DFT results

r2SCAN meta-GGA run on monoclinic LiNa5B6O12 (space group C2, #5) finished: bulk modulus = 160 GPa